{"compound": "a-SiO₂ with an OH site density of 4.1 sites/nm²", "system": "Mo(CO)6 adsorbed on a full inhibitor layer of pivalic acid (bound by tBuCOOH + OH* → C5H9O2* + H2O; 2.8 per nm²), less one molecule per cell,, cell footprint 1.45 nm²", "method": "transition-state theory on optB88-vdW//r2SCAN+rVV10", "remark": "not checked against measurements; one patch of a glass that a learned potential made; the slab has a lower form; with estimated vibrations", "Arrhenius activation energy for molecular desorption (250 °C) [eV]": 0.80, "log10(k_des/s⁻¹) for molecular desorption at 150 °C": 6.8, "log10(k_des/s⁻¹) for molecular desorption at 250 °C": 8.7, "log10(k_des/s⁻¹) for molecular desorption at 350 °C": 9.9}
{"compound": "bare W(110)", "system": "Mo(CO)6 adsorbed on a full inhibitor layer of pyrrole (bound by pyrrole → C4H4N* + ½ H2; 4.7 per nm²), 1.48 nm² cell", "method": "transition-state theory on r2SCAN+rVV10", "remark": "not checked against measurements; with estimated vibrations", "Arrhenius activation energy for molecular desorption (250 °C) [eV]": 0.57, "log10 of the attempt frequency for molecular desorption in s⁻¹ at 250 °C": 16.4, "log10(k_des/s⁻¹) for molecular desorption at 150 °C": 9.6, "log10(k_des/s⁻¹) for molecular desorption at 250 °C": 10.9, "log10(k_des/s⁻¹) for molecular desorption at 350 °C": 11.8}
{"compound": "a-Si₃N₄ slab terminated by NH₂ (4.3 nm⁻²) and NH (4.3 nm⁻²)", "system": "bis(ethylcyclopentadienyl)ruthenium adsorbed on a full inhibitor layer of acetylacetone (enol) (bound by Hacac + NH2* → C5H7O2* + NH3; 3.4 per nm²), cell footprint 1.16 nm²", "method": "transition-state theory on ωB97M-V//r2SCAN+rVV10", "remark": "not checked against measurements; one patch of a glass that a learned potential made; the slab has a lower form; with estimated vibrations", "Arrhenius activation energy for molecular desorption (250 °C) [eV]": 0.78, "log10(k_des/s⁻¹) for molecular desorption at 150 °C": 9.0, "log10(k_des/s⁻¹) for molecular desorption at 250 °C": 10.8, "log10(k_des/s⁻¹) for molecular desorption at 350 °C": 12.0}
{"compound": "a-HfO₂ with an OH site density of 6.7 sites/nm²", "system": "H2O adsorbed on a full inhibitor layer of 3-hexyne (bound by hexyne + H* → C6H11*; 2.5 per nm²), cell footprint 1.19 nm²", "method": "transition-state theory on rev-vdW-DF2//r2SCAN+rVV10", "remark": "r2SCAN+rVV10 missed its lab check on layers' densities and losses; one patch of a glass that a learned potential made", "Arrhenius activation energy for molecular desorption (250 °C) [eV]": 0.80, "log10(k_des/s⁻¹) for molecular desorption at 150 °C": 7.0, "log10(k_des/s⁻¹) for molecular desorption at 250 °C": 8.9, "log10(k_des/s⁻¹) for molecular desorption at 350 °C": 10.1, "log10(k_des/s⁻¹) for molecular desorption at 450 °C": 10.9}
{"compound": "amorphous Al2O3 with 7.2 OH per nm²", "system": "Mo(CO)6 adsorbed on a full inhibitor layer of butyl(dimethylamino)dimethylsilane (bound by SiMe2(nBu)(NMe2) + H* → SiC6H15* + C2H7N; 2.7 per nm²), less one molecule per cell,, 1.11 nm² cell", "method": "transition-state theory on ωB97M-V//r2SCAN+rVV10", "remark": "not checked against measurements; one patch of a glass that a learned potential made; the reference layer relaxed to a lower form; the slab has a lower form; with estimated vibrations", "Arrhenius activation energy for molecular desorption (250 °C) [eV]": 0.41, "log10(k_des/s⁻¹) for molecular desorption at 150 °C": 11.6, "log10(k_des/s⁻¹) for molecular desorption at 250 °C": 12.5}
{"compound": "clean TiN(100) surface", "system": "acetylacetone (enol) adsorbed, cell footprint 1.16 nm²", "method": "transition-state theory on optB88-vdW//r2SCAN+rVV10", "remark": "not checked against measurements", "Arrhenius activation energy for molecular desorption (250 °C) [eV]": 1.88, "log10(k_des/s⁻¹) for molecular desorption at 150 °C": -2.6, "log10(k_des/s⁻¹) for molecular desorption at 250 °C": 1.8, "log10(k_des/s⁻¹) for molecular desorption at 350 °C": 4.7, "log10(k_des/s⁻¹) for molecular desorption at 450 °C": 6.7}
{"compound": "clean ruthenium (0001) surface", "system": "MoCl5 adsorbed on a full inhibitor layer of acetylacetone (enol) (bound by Hacac → C5H7O2* + ½ H2; 2.5 per nm²), less one molecule per cell,, cell footprint 1.57 nm²", "method": "transition-state theory on rev-vdW-DF2//r2SCAN+rVV10", "remark": "not checked against measurements; with estimated vibrations", "Arrhenius activation energy for molecular desorption (400 °C) [eV]": 2.57, "log10(k_des/s⁻¹) for molecular desorption at 250 °C": -6.1, "log10(k_des/s⁻¹) for molecular desorption at 400 °C": -0.6, "log10(k_des/s⁻¹) for molecular desorption at 550 °C": 2.9}
{"compound": "model ruthenium native oxide, disordered RuO₂ on Ru(0001), OH density 3.8 per nm²", "system": "MoCl5 adsorbed on a full inhibitor layer of bis(dimethylamino)dimethylsilane (bound by SiMe2(NMe2)2 + H* → SiC4H12N* + C2H7N; 1.9 per nm²), cell footprint 1.57 nm²", "method": "transition-state theory on rev-vdW-DF2//r2SCAN+rVV10", "remark": "not checked against measurements; its electronic state is in doubt; one patch of a glass that a learned potential made; the adsorbed precursor is ionized, so this holds only at about one per cell; with estimated vibrations", "Arrhenius activation energy for molecular desorption (400 °C) [eV]": 0.66, "log10(k_des/s⁻¹) for molecular desorption at 250 °C": 10.5, "log10(k_des/s⁻¹) for molecular desorption at 400 °C": 11.9, "log10(k_des/s⁻¹) for molecular desorption at 550 °C": 12.8}
{"compound": "clean molybdenum (110) surface", "system": "MoO2Br2 adsorbed on a full inhibitor layer of (dimethylamino)trimethylsilane (bound by SiMe3(NMe2) → SiC5H14N* + ½ H2; 2.0 per nm²), cell footprint 1.54 nm²", "method": "transition-state theory on optB88-vdW//r2SCAN+rVV10", "remark": "not checked against measurements; the inhibitors move aside, over an unknown barrier; with estimated vibrations", "Arrhenius activation energy for molecular desorption (400 °C) [eV]": 4.39, "log10(k_des/s⁻¹) for molecular desorption at 250 °C": -24.1, "log10(k_des/s⁻¹) for molecular desorption at 400 °C": -14.7, "log10(k_des/s⁻¹) for molecular desorption at 550 °C": -8.7}
{"compound": "clean copper (111) surface", "system": "diethyl sulfide adsorbed, cell footprint 0.88 nm²", "method": "transition-state theory on optB88-vdW//r2SCAN+rVV10", "remark": "not checked against measurements", "Arrhenius activation energy for molecular desorption (250 °C) [eV]": 0.89, "log10(k_des/s⁻¹) for molecular desorption at 150 °C": 6.0, "log10(k_des/s⁻¹) for molecular desorption at 250 °C": 8.0, "log10(k_des/s⁻¹) for molecular desorption at 350 °C": 9.4, "log10(k_des/s⁻¹) for molecular desorption at 450 °C": 10.3}